Simulation summary

1. (101)-oriented alpha-cristobalite SiO$_{2}$ with a silanol number of 4.9 OH/nm2 (all single silanols), reaction In-O-H* + ZnEt2 → In-O-ZnEt* + C2H6 (next cycle's ligand exchange; following O-H* + InMe3 → O-InMe2* + CH4 and then O-InMe2* + H2O → O-InMe(OH)* + CH4 and then O-InMe(OH)* + H2O → O-In(OH)2* + CH4; the grafted In is bonded to one O and one OH of the surface), A$_{cell}$ = 1.63 nm²: r²SCAN+rVV10 (remark: the starting surface has a lower form) highest occupied level of the slab (before the step, relative to vacuum) -7.62 eV, lowest unoccupied level of the slab (before the step, relative to vacuum) -2.60 eV, change in the cell's outward dipole (at the transition state, from the surface before the step) -0.14 e Å
2. amorphous indium gallium zinc oxide with an atomic ratio of In:Ga:Zn = 2:3:1, O atom (neighbours Ga at 1.86 Å (which has 4 O), Ga at 1.87 Å (4 O), In at 2.20 Å (6 O)), no defects, quench #6, broadening = 1 eV, energy calibrated to expt. ZnO peak: LAK with a full core hole on r²SCAN geometries (remark: such values missed their lab check; a learned potential made the glass) onset of the O K-edge absorption (where the cross-section reaches 0.25 Mb) 532.52 eV, centroid of the O K-edge absorption (over 528 to 548 eV) 538.15 eV, peak energy of the O K-edge absorption (the only peak) 535.3 eV
3. La-doped cubic SrTiO$_{3}$ (Pm-3m) with 6.25% of the Sr sites substituted (1.0×10²¹ cm⁻³), regularly spaced neutral dopants, constrained to the pristine r2SCAN cell, no SO coupling: r2SCAN (remark: not checked against measurements; forms that distort the whole host were lower) Fermi level above the conduction band edge (undoped host with as many electrons in rigid bands) 0.151 eV, density of states at the Fermi level (undoped host with as many electrons in rigid bands) 1.3e+22 per eV per cm³
4. Pd2Si in P-62m, dissolved Os, rich limits set by the pure elements or spontaneous vacancies, ignoring other compounds: optB86b-vdW on r²SCAN geometries (remark: not checked against measurements; this route is in doubt) equilibrium activation energy of diffusion as an interstitial, from its most stable site (Pd-rich) 2.60 eV, equilibrium activation energy of diffusion as an interstitial, from its most stable site (Si-rich) 3.61 eV
5. 4H-SiC, complex formed by a Mg-on-Si substitution and a vanadium-on-Si substitution, 4H polytype, charge -2, C1 symmetry, local vibrational mode: the 3rd highest of 4, mostly of atoms other than the defect's Mg, in a phonon gap: r2SCAN share of the mode's kinetic energy (on a C 2.08 Å from the defect's Mg, the higher in share of 2 such) 0.36, share of the mode's kinetic energy (on a C 2.09 Å from the defect's Mg) 0.14, share of the mode's kinetic energy (on a C 2.08 Å from the defect's Mg, the lower in share of 2 such) 0.07, share of the mode's kinetic energy (on the defect's Mg) 0.06
6. gas-phase ligand exchange MnCp2 + AlH3 → MnHCp + AlH2Cp: collision-limit rate theory on ωB97M-V//ωB97X-D3(BJ) (remark: not checked against measurements; no saddle was found, and the real rate may be far lower; a ground state's spin is unsure) log10 of an upper bound on the rate constant in cm³ molecule⁻¹ s⁻¹ (100 °C, high-pressure limit) -12.8, log10 of an upper bound on the rate constant in cm³ molecule⁻¹ s⁻¹ (200 °C, high-pressure limit) -11.7, log10 of an upper bound on the rate constant in cm³ molecule⁻¹ s⁻¹ (300 °C, high-pressure limit) -11.0, log10 of an upper bound on the rate constant in cm³ molecule⁻¹ s⁻¹ (400 °C, high-pressure limit) -10.4
7. the reaction H2O* + O* → 2 OH* on Si/Ti-terminated Ti5Si3(0001): harmonic transition-state theory on r²SCAN+rVV10//rev-vdW-DF2 (remark: the same calculation in rev-vdW-DF2 missed its lab check on barriers; run without spin, with rev-vdW-DF2's change with spin added; the program warned about an electronic state; an adsorbed atom has sunk below the surface; the barrier may be too low, as DFT didn't follow the whole path) log10 of the forward rate constant in s⁻¹ (200 °C, per site at unit coverages) 3.5, log10 of the forward rate constant in s⁻¹ (300 °C, per site at unit coverages) 5.0, log10 of the forward rate constant in s⁻¹ (400 °C, per site at unit coverages) 6.0
8. Ni(iPr-amd)2 adsorbed on Ni/Si-terminated NiSi(111) precovered with 2.6 H per nm², 1.54 nm² cell, iPr-amd: N,N'-diisopropylacetamidinate: RPBE//rev-vdW-DF2 (remark: the same calculation in rev-vdW-DF2 missed its lab check on clean surfaces; the layer rearranges into a higher form than its reference, and a lower one may exist; it binds differently on the clean surface) change in adsorption energy from the clean surface (positive if weaker) 0.09 eV
9. gaseous SrCp2, name: bis(cyclopentadienyl)strontium: CCSD(T)//ωB97X-D3(BJ) (remark: not checked against measurements) vertical ionization energy 7.93 eV, adiabatic ionization energy 7.50 eV, adiabatic electron affinity 0.37 eV, anion vertical detachment energy 0.49 eV
10. amorphous InGaO_x (In/Ga = 2/1), O atom (bonded to 2 In and 1 Ga; 3.53 Å from the defect) at an O vacancy holding two H (charge +2; as one H on metal and a hydroxyl; the missing O was bonded to 1 In and 2 Ga; nearest metals Ga at 1.8 Å, Ga at 2.0 Å, In at 2.6 Å, In at 3.3 Å and In at 3.3 Å): LAK on r²SCAN geometries (remark: such values missed their lab check; a learned potential made the glass; includes a lasting rearrangement of the glass) quadrupole coupling C_Q of ¹⁷O 2.63 MHz
11. one carbon atom introduced into the amorphous TiSi structure, one supercell, lowest-energy site, neighbors Ti 2.06, Ti 2.10, Ti 2.13, Ti 2.19, Ti 2.19, Ti 2.21 Å: r2SCAN (remark: a most stable site has a host atom moved to another place, and a lower one may have been missed; a learned potential made the glass) Bader charge of C -1.93 e, rough partial volume of C 5.8 Å³, largest displacement of a host atom (one of Si) 3.35 Å
12. F ingress at the Si-terminated (112) face of MoSi$_{2}$ (tetragonal), F coverage 9.7 nm⁻² (8 per cell), least strongly bound atom, lowest-energy adsorption site → lowest-energy subsurface site (depth ≤ 2.15 Å), others stay on the surface: rev-vdW-DF2 (remark: not checked against measurements; a whole plane shifted sideways, so it may depend on the slab's size; a lower route may have been missed; rough, as the saddle is mainly a motion of other atoms) zero-point correction to the barrier -0.02 eV, rate prefactor (300 °C) 3.2e+12 s⁻¹
13. monoclinic HfO2(010) between W(110) electrodes with 5.6 more O per nm², Hf atom (bonded to 8 O at 2.01 to 2.36 Å; bonded to the added O; 3.1 Å into the monoclinic HfO2(010) from the electrode's outer plane) at interstitial O (1.3 Å outside the electrode's outer plane) in a stack: LAK ΔSCF on r²SCAN geometries (remark: atoms' shifts narrowly missed their lab check; one small model of the interface; a final state screened by an electron from the metal, up to 1 eV under the poorly screened one; the frozen core made Hf's shifts 21% too large in test molecules) core-level Hf 4f binding-energy shift (relative to the same atom without the defect) 0.56 eV
14. cubic IrAl in No. 221, vacancy-mediated Ge diffusion, replacing aluminum, with an aluminum-site vacancy as its partner: r2SCAN (remark: not checked against measurements; the ideal crystal is unstable in this method) solute-vacancy binding energy (positive if they attract) 0.47 eV
15. MoSSe bilayer halfway between AbA BcB and AbA CaC stacking, lower layer Se-Mo-S and upper layer S-Mo-Se from the bottom, ε$_{xx}$ = ε$_{yy}$ = +2%, atomic planes listed from the bottom, A/B/C for anions and a/b/c for cations: r²SCAN+rVV10 (remark: not checked against measurements) energy relative to AbA BcB stacking 17.08 meV per unit cell, interlayer spacing between the facing atomic planes 3.147 Å
16. loss of one H atom from adsorbed CH$_{3}$CH(CH$_{3}$)NCCH$_{3}$ to the surface, forming CH$_{3}$C(CH$_{3}$)NCCH$_{3}$* and H*, on Al-terminated Ni$_{2}$Al$_{3}$(10$\bar{1}$1): rev-vdW-DF2 C-H distance in the transition state (breaking bond) 1.62 Å, magnitude of the transition state's imaginary frequency (rigid slab) 577 cm-1, net Bader charge on the adsorbate in the transition state -2.26 e, zero-point correction to the forward barrier -0.16 eV
17. the first intermediate in the aqueous cleavage of the Si-N bond of Si(NH2)(OH)2-N(SiH3)2 (a cluster model of silicon nitride) by HF with H3PO4, 3 further explicit waters, etchant at 1 mol/L, its parts already together, associative path; at this point: adduct: ωB97M-V/SMD//B3LYP-D4 Si-N Wiberg bond order (bond to the leaving group) 0.69, intrinsic atomic orbital charge on the central Si 1.84 e, intrinsic atomic orbital charge on the leaving N -1.34 e, Si-F Wiberg bond order (new bond) 0.44
18. amorphous phase of Hf$_{2}$Si$_{2}$O$_{5}$N$_{2}$, reaction Hf-O + H2 → Hf-H + H-O of one molecule with one Hf-O bond, for one 2.21 Å Hf–O bond chosen for its low-energy transition state, attacked Hf coordinated by 6 O, leaving O by 3 Hf, Hf–O–Hf angles 99° and 137° to that bond: PBE0-D3(BJ) on r²SCAN+rVV10 geometries (remark: the same calculation in r2SCAN+rVV10 missed its lab check on reaction energies; a learned potential made the glass; other bonds change too; the search is unsure in glasses with a metal; the attacked bond doesn't fully break) reaction energy (from the free gas and the empty glass, negative if favourable) 0.11 eV
19. 2H-WSe$_{2}$, $\mathrm{Nb_{W}}$–$\mathrm{O_{Se}}$, 2H, expt. lattice, -1 charge state: r2SCAN Bader charge of Se (mean over 2 atoms 4.2 Å from the defect's centre) -0.56 e, Bader charge of W (mean over 2 atoms 4.2 Å from the defect's centre) 1.07 e
20. argutite (GeO$_{2}$), $\mathrm{Ga_{Ge}}$–$\mathrm{Si_{Ge}}$, q = 0, S = 1/2, approximate Cs symmetry: r²SCAN on HSE06 geometries net spin on all the Ga atoms -0.01 electrons, net spin on all the Ge atoms -0.03 electrons, net spin on all the O atoms 1.04 electrons, net spin on all the Si atoms -0.01 electrons
21. amorphous In-Ga-Zn oxide (In:Ga:Zn = 1:3:6), O atom (bonded to 1 In, 2 Ga and 1 Zn; 3.91 Å from the defect) at interstitial H (charge -1; as H on metal; nearest metals Zn at 1.6 Å, Zn at 1.8 Å, Ga at 2.5 Å, Zn at 3.1 Å and Zn at 3.3 Å): r2SCAN (remark: not checked against measurements; a learned potential made the glass; usually not the lowest form at this charge; without the cell's charged background, about 0.2 eV higher per unit of positive charge; with the core hole its sign may differ) initial-state O 1s binding-energy shift (relative to its element's mean in the defect-free film) -0.33 eV, initial-state O 1s binding-energy shift (relative to the same atom without the defect) -0.31 eV
22. cubic NbC in No. 225, point defect $\mathrm{Ga_{Nb}}$: r2SCAN Bader charge of Ga 1.46 e, magnetic moment of Ga 0 μB, relaxation volume -1.2 Å³, shortest Ga-C distance 2.21 Å
23. wurtzite Zn$_{0.67}$Mg$_{0.33}$O with titanium substituted on 4.17% of cation sites and a compensating cation-vacancy concentration of 4.17% of cation sites, fully relaxed, one Zn$_{28}$Mg$_{16}$Ti$_{2}$O$_{48}$ SQS, lowest unconstrained polarization switching pathway found for 48 f.u.: LDA (remark: not checked against measurements) switching barrier 8.7 meV per formula unit
24. amorphous GaZnO_x (Ga/Zn = 1/1), O atom (bonded to 3 Ga at 1.86 to 1.89 Å), sample 8, generated by quenching, no defect introduced: r²SCAN with semicore states (remark: such values missed their lab check; a learned potential made the glass) quadrupole coupling C_Q of ¹⁷O 5.44 MHz
25. bare Co(0001) surface, surface Co atom (bonded to 9 Co, and to Hf of the adsorbate; 0.2 Å below the adsorbate-free surface's top heavy atom) beside intact adsorbed HfBr4, surface coverage 1.19 nm⁻²: PBEsol ΔSCF on r²SCAN+rVV10 geometries (remark: its lab check passed, but had no case like this; its calibration, in a metal, may not carry over; about the mean of a spin-split line) core-level Co 2p3/2 binding energy (from the Fermi level, calibrated to one measured line) 778.43 eV
26. HfZrO4 in Pc, Si on Hf's site next to W on Hf's site, polar orthorhombic phase, Hf and Zr in alternate (001) planes, charge 0, spin 1, about C1 symmetry, nucleus: O with 1 W at 1.97 Å and 2 Zr at 2.01 to 2.11 Å, 1.97 Å from the atom with the most spin: DD-PBE0 on HSE06 geometries isotropic ¹⁷O hyperfine coupling a 2.03 MHz, axial ¹⁷O hyperfine coupling b (A∥ = a + 2b) -2.83 MHz, quadrupole coupling eQVzz/h of ¹⁷O -2.44 MHz, net spin on the atom (in its Voronoi cell) 0.072 electrons
27. GaN, $\mathrm{Mn_{Ga}}$–$\mathrm{Sn_{Ga}}$, charge 0, spin 5/2, about C1 symmetry, nucleus: N with 2 Ga at 1.92 to 1.93 Å, 1 Sn at 2.00 Å and 1 Mn at 2.09 Å, 2.09 Å from the atom with the most spin: HSE06 net p spin on the atom (in its PAW sphere) 0.016 electrons
28. cyclo[CCH$_{2}$CH$_{2}$CHCHCH$_{2}$CH$_{2}$CH](ads) on Rh(100): rev-vdW-DF2 net Bader charge on the adsorbate -0.31 e, work function change on adsorption (one adsorbate per 1.16 nm²) -1.06 eV, highest harmonic wavenumber of the adsorbate 2988 cm-1
29. cubic TaC in No. 225, point defect $\mathrm{Bi_{Ta}}$: PBEsol on r²SCAN geometries (remark: not checked against measurements) solution energy (against bulk Bi and bulk Ta) 7.80 eV
30. the aqueous cleavage of the Si-N bond of Si(OH)3-N(CH3)SiH3 (a cluster model of SiCN) by F⁻, 3 further explicit waters, etchant at 1 mol/L, associative path: PBE0-D3(BJ)/SMD//B3LYP-D4 (remark: this method missed its lab check; ωB97M-V's Si-N barriers are far below those from measured etch rates) Gibbs energy barrier at 25 °C (largest rise from the reactants or any minimum reached first) 61.7 kJ/mol, log10 of the Eyring rate per bond in s⁻¹ (25 °C, 1 mol/L of etchant) 2.0
31. SiO$_{2}$ on (001) silicon (model 2), Si dangling bond (backed by three Si, a model of the Pb1 centre) near the interface, 1.1 Å into the Si from interface 2, total charge 0, reaction: Si• + H2O → Si-OH + H: HISS (remark: one path at one site in one model; the released atom ends up bonded, not free; not checked against measurements) energy of the initial state relative to the neutral dangling bond alone and H2O in the gas 0.20 eV, energy of the transition state relative to the neutral dangling bond alone and H2O in the gas 1.28 eV, energy of the final state relative to the neutral dangling bond alone and H2O in the gas 0.39 eV
32. P on Ru's site in amorphous Ru50Zr50, mean over sites: RPBE on r²SCAN geometries (remark: the same calculation in r2SCAN missed its lab check; a learned potential made the glass; sites were chosen for an easy hop of the host's atom) activation energy of the vacancy hop relative to Ru's own (barrier difference less binding) -0.42 eV